[ωB97M-V/SMD//B3LYP-D4 with no outer waters] aqueous [Al(C6H6O7)(H2O)3]⁺, octahedral, singlet, ligand bound by 1 alcohol OH and 2 carboxyl O, protonated at carboxyl O and coordinated alcohol O; ligand, in any protonation state: citrate: lowest Wiberg bond index (WBI) among the Al–carboxyl O bonds = 0.42, Al–O(ligand carboxyl) Wiberg bond order (max.) = 0.45, Wiberg bond order from Al to the ligand's alcohol OH = 0.33, min. Al–O(aqua) Wiberg bond order (WBO) = 0.35, greatest Al–Ow Wiberg index among the water ligands = 0.37
[ωB97M-V/SMD//B3LYP-D4 with no outer waters] [Al(C3H2O4)(H2O)4]+ (solvent: water), octahedral, singlet, ligand bound by 2 carboxyl O; ligand, in any protonation state: malonate: lowest Wiberg bond index (WBI) among the Al–carboxyl O bonds = 0.45, Al–O(ligand carboxyl) Wiberg bond order (max.) = 0.46, min. Al–O(aqua) Wiberg bond order (WBO) = 0.34, greatest Al–Ow Wiberg index among the water ligands = 0.35